Computed values

compound & space group & functional & remark & net magnetic moment [μB per atom] & experiment \\
\hline
triclinic CoPt2Pd & P-1 & vdW-DF-cx & - & 0.69 & - \\
trigonal WHfMoO6 & P312 & HISS & - & 0.22 & - \\
rhombohedral NiPt & R-3m & LDA & - & 0.48 & NiPt (disordered, Fm-3m): saturation moment per atom = 0.25 μB (disordered, vibrating sample magnetometer) \\
orthorhombic Sc3ZrTi2Co6 & Cmmm & LDA & - & 0.00 & - \\
trigonal WVS3Te & P3m1 & rVV10 & - & 0.14 & - \\
rhombohedral Na2CoO2 & R-3m & PBEsol & - & 0.69 & - \\
orthorhombic Fe2BiSbO8 & Immm & r²SCAN & not the ground state & 0.83 & - \\
orthorhombic LaPdCo4 & Cmmm & r²SCAN & - & 1.06 & - \\
monoclinic Ca5VO6 & C2/m & r2SCAN+D3(BJ) & not the ground state & 0.25 & - \\
orthorhombic V2Ag3Au5 & Amm2 & PBEsol+SOC & - & 0.33 & - \\
orthorhombic NiCuC4N4 & Cmcm & r2SCAN+rVV10 & - & 0.10 & - \\
hexagonal CuSnO2 & P63/mmc & HSE06 & - & 0.39 & - \\